(BF3)(PF3) [#198] | r²SCAN+rVV10 | density: 2.09 g/cm³ | energy above competing phases: 45 meV/atom | cohesive energy: 4.63 eV/atom